Simulation summary

| compound | symmetry | case | theory | remark | result | measured |
|---|---|---|---|---|---|---|
| Al<sub>4</sub>P<sub>3</sub>As | #115 | +2.25% biaxial strain in the (001) plane, other dimensions held | GGA-PBE | doubtful | effective mass of electrons 0.35 mₑ | - |
| W<sub>3</sub>MoSe<sub>8</sub> | #25 | - | rev-vdW-DF2 | - | mean atomic volume 20.6 Å³/atom | - |
| wurtzite AlSb | P63mc | - | AM05 | - | effective mass of electrons 0.15 mₑ | AlSb (F-43m): electron mass = 0.29 m_e (conductivity, X minima) |
| Rb<sub>2</sub>AuSbI<sub>6</sub> | #123 | - | GGA-PBEsol | - | density 5.064 g/cc; mean nearest-neighbour distance 3.123 Å; lattice constant a 5.881 Å; c-axis length 11.86 Å; average distance from the Au site to its 6 nearest neighbors 2.937 Å | - |
| Bi<sub>4</sub>Te<sub>3</sub>Se<sub>3</sub> | - | 2D sheet, +2.25% biaxial strain in its plane | GGA-PBE | - | mean nearest-neighbour distance 2.997 Å; separation of the outermost nuclei along the surface normal 7.274 Å; minimum distance from Se to its nearest neighbors 2.886 Å; longest Se bond length in the first coordination shell 3.170 Å | - |
| La2MgTl | Fm-3m | - | GGA-PBEsol | - | density 7.053 g/cc; mean nearest-neighbour distance 3.383 Å; lattice constant a 7.814 Å; average distance from the La site to its 8 nearest neighbors 3.383 Å | - |
| iridium | - | - | r²SCAN | - | lattice constant a 3.853 Å; density 22.31 g/cc; mean nearest-neighbour distance 2.725 Å; minimum distance from Ir to its nearest neighbors 2.725 Å; longest Ir bond length in the first coordination shell 2.725 Å | a = 3.82 Å (fcc), density = 22.4 g/cm³ (fcc, 293 K) |
| Ge<sub>3</sub>Si<sub>5</sub> | #35 | at 4 GPa | GW (G0W0 from PBE) | - | calculated minimum vertical band gap 0.746 eV | - |
| CoSb2 | Pnnm | - | PET-OMat-S (machine-learned potential) | - | mean atomic volume 20.5 Å³/atom | - |
| InGa<sub>2</sub>Al<sub>2</sub>As<sub>5</sub> | #8 | +2% biaxial strain in the (001) plane | r²SCAN | - | longest Ga bond length in the first coordination shell 2.504 Å; strain along the (001) plane normal -1.490 % | - |
| Al<sub>4</sub>HfZrC<sub>5</sub> | #160 | -2% biaxial strain in the (0001) plane | r²SCAN | - | mean atomic volume 11.5 Å³/atom | - |
| galena (lead sulphide) | - | - | HSE06@PBE | - | calculated VBM–CBM gap 0.81 eV | band gap = 0.39 eV (300 K) |